DFT results

crystal, system, functional, remark, average first-shell distance around arsenic [angstrom], As off-centering distance [angstrom], average bond length of the replaced host atom before doping [angstrom]
ZnTe (F-43m) with As on 3.12% of the Te sites (5.6×10²⁰ cm⁻³), "periodic array of neutral dopants, at the undoped r2SCAN+rVV10 lattice, site symmetry -43m", DFT-r2SCAN, not checked against measurements, 2.400, 0.00, 2.633